We ran TM on PbCd2Se3 in C2/c, #15 (remark: doubtful: the gap is so narrow that the bands may be crossed or inverted) and found that its theoretical smallest direct gap is 1.005 eV.
When Ru replacing Zn in copper zinc tin sulfide in I-42m, #121 (1-in-5 replacement) is calculated with MACE-MPA-0 (machine-learned potential), the substitution energy is 2.06 eV.
We ran r²SCAN on La8As5S3 in R-3m and found that its lattice constant a is 8.619 Å, its lattice constant c is 21.05 Å, its density is 5.821 g/cm³, its mean distance to the nearest neighbour is 3.042 Å and its mean distance from As to its 6 nearest neighbours is 3.045 Å.
When Li2GeZrSe4 in P2/m is calculated with HSE06, the theoretical widest gap near the Fermi level is 0.401 eV and the theoretical gap between filled and empty levels is 0.401 eV.
When ordered Sn0.125Ge0.625Si0.25 in P3m1, #156 is calculated with PBEsol, the lattice constant a is 4.020 Å and the lattice constant c is 26.67 Å.
When V2W in C2/m, #12 is calculated with PBEsol, the density of states within about 0.4 eV of the Fermi level is 1.129 states/eV per atom, the shear modulus (Hill average) is 79.17 GPa, the Young's modulus (Hill average) is 213.7 GPa, the Poisson's ratio (Hill average) is 0.350, the longitudinal speed of sound in a polycrystal is 5.490 km/s and the transverse speed of sound in a polycrystal is 2.638 km/s.
We ran HSE06 on a neutral Mo interstitial in MoSn3S4Te4 in Cm (24-atom cell, from the pure elements) (remark: doubtful: it includes the strain energy of another functional's geometry) and found that its formation energy is -0.61 eV.
We ran optB88-vdW on a (010) slab of PtNi2 in Cmcm, #63 (film thickness 11.0 Å) (remark: doubtful: it includes the strain energy of another functional's geometry) and found that its surface energy is 2.30 J/m2.
We ran PBEsol on a neutral vacancy on the Sb sublattice (next to 4 In) in In7GaAs6Sb2 in Pm, #6 (32-atom cell, chemical potentials of the pure elements) and found that its formation energy is 2.00 eV.
When Al replacing Ge (next to 1 Ge, 2 Ir and 1 Rh) in Ca2IrRhGe4 in Amm2, #38 (1-in-16 replacement) is calculated with HSEsol, the density of states within about 0.4 eV of the Fermi level is 0.325 states/eV per atom.
When the (100) surface of La3Co2Si2N3 in I4/mmm (5.7 Å film) is calculated with PBEsol, the work function is 3.11 eV.
When Bi replacing Ca in CaCu2O3 in Pmmn, #59 (1-in-8 replacement) is calculated with HSE06 (remark: doubtful: the cells may differ in a second way, such as a distortion that only some of them made, so their differences needn't come from the stated change), the substitution energy is 3.53 eV.
When Al2Si2S3O3 in P1 is calculated with BEEF-vdW, the formation energy is -1.67 eV/atom.
We ran r²SCAN on Cs replacing Ba in cubic perovskite BaNbO3 in Pm-3m, #221 (1-in-8 replacement) (remark: doubtful) and found that its substitution energy is 2.02 eV.
When vanadium replacing Te in double perovskite NaMgLaTeO6 (1-in-4 replacement) is calculated with SCAN, the net spin moment of the cell is 1 μB and the largest spin moment on one atom is 0.505 μB.
When the (010) surface of Mo2SiGe3 in Cm (6.5 Å film) is calculated with r²SCAN, the surface energy is 2.25 J/m2.
When Cu2CdIn2Se5 in Cm, #8 is calculated with SevenNet-l3i5 (machine-learned potential), the formation energy is -0.47 eV/atom.
We ran r²SCAN on P substituting for O in K2H2MnOF5 in P21/m (1 in 4) (remark: not the ground state; doubtful) and found that its theoretical widest gap near the Fermi level is 1.168 eV.
When the (100) surface of Sc5Sb4S in I4/mmm (8.1 Å film) is calculated with HSEsol, the theoretical band gap is 0.00 eV.
We ran LDA on La6CuAuAl6Si4 in P-62m, #189 and found that its theoretical band gap is 0.00 eV.
When a (001) slab of CsAuSe3 in C2/c, #15 (film thickness 10.6 Å) is calculated with r²SCAN, the surface energy is 0.12 J/m2.
When a neutral vacancy on the W sublattice in Ti2WIn in P4/mmm, #123 (calculated in a cell of 32 atoms) is calculated with r²SCAN, the density of states within about 0.4 eV of the Fermi level is 0.658 states/eV per atom.
When Nb replacing Ir in Ca4IrO6 in R-3c, #167 (1-in-4 replacement) is calculated with mBEEF, the net spin moment of the cell is 2 μB and the largest spin moment on one atom is 0.593 μB.
We ran PBEsol+D3(BJ) on a neutral vacancy on the Mg sublattice (site 2 of 2) in Mg2AlBiO6 in R3, #146 (40-atom cell, chemical potentials of the pure elements) (remark: doubtful: it includes the strain energy of another functional's geometry) and found that its formation energy is 9.25 eV.
When a (100) slab of Cs2BaI4 in C2/m, #12 (film thickness 13.4 Å) is calculated with LAK, the electron affinity is 1.67 eV.
We ran PET-MAD-S 1.6 (machine-learned potential) on Fr3Cu2AgSb2 in C2/m, #12 and found that its elastic Debye temperature is 95.14 K.
We ran HSE06 on a (110) slab of KAgC2 in P4/mmm, #123 (film thickness 14.9 Å) and found that its theoretical smallest direct gap is 3.457 eV.
When the (100) surface of Pb4SnTe5 in Immm (9.1 Å film) is calculated with HSE06, the ionization energy is 4.85 eV.
We ran vdW-DF3-opt1 on Pt2Al3 in P-3m1 and found that its density of states within about 0.4 eV of the Fermi level is 0.191 states/eV per atom.
When W2O3I4 in C2/m, #12 is calculated with r2SCAN+rVV10, the volume is 25.7 Å³/atom.
We ran LDA on a 2D form of ordered SnS1.5Te0.5 in C2/m, #12 (2 ML) and found that its theoretical band gap is 0.50 eV.
We ran PET-OMAD-S+D3(BJ) (machine-learned potential) on a (010) slab of MgCdSSe in Pmc2_1, #26 (film thickness 14.4 Å) and found that its surface energy is 0.57 J/m2.